Calculated properties

LaMn2Si2C in P4/mmm, treated as non-magnetic / TM / electronic DOS in a window of about ±0.4 eV centered on the Fermi energy 0.698 states/eV per atom
La3Cu2 in I4/mmm / GGA-PBEsol / unit-cell parameter a 3.623 angstrom / c-axis length 19.02 angstrom / mass per unit volume 7.236 g cm⁻³ / average nearest-neighbor distance ⟨d_NN⟩ 3.071 angstrom
Ta5Ti3 in Im-3m, on the lattice of Ta5W3 / GGA-PBEsol / electronic DOS in a window of about ±0.2 eV centered on the Fermi energy 1.706 states/eV per atom
SrMg2Ti2O7 in P1, ordering with Cm symmetry, 67% of pairs unlike / HSE / cell volume per atom 11 Å³ per atom
SrReF6 in R-3 / r²SCAN / theoretical bandgap energy 2.7 eV
Co6Sn5Al in Cmmm, magnetic moments reversed on every other (001) plane / r2SCAN+rVV10 (remark: doubtful: it includes the strain energy of another functional's geometry) / E − E(FM start) 67.35 meV per Co atom
Cu3VSe2Te2 in I-4m2 / DFT-LDA (remark: doubtful) / electron effective mass 1.36 m0
ordered Si1.5Ge0.5C in Cm, -1.5% (001) biaxial strain / GGA-PBEsol / theoretical bandgap energy 0.0 eV